Calculations on Mg$_{3}$NiO$_{4}$ [R$\bar{3}$m] (start: r²SCAN+U) with G0W0@r2SCAN+U with spin-orbit coupling yield a band gap by G0W0 from r2SCAN+U with spin-orbit coupling of 5.96 eV and a splitting of the conduction edge between the spins by G0W0 from r2SCAN+U with spin-orbit coupling of 0.17 eV.